First-principles data

Compound & Case & Theory & Remark & min E_seg vs. substitutional solute in bulk CuAl2 (E_seg < 0: segregation favored) [eV] \\
\hline
Ge substituting for Cu at the (101)[010] symmetric tilt grain boundary in θ-CuAl2 & one solute atom per 0.92 nm² & PBEsol & not checked against measurements; a lower structure of the clean boundary exists & -0.03 \\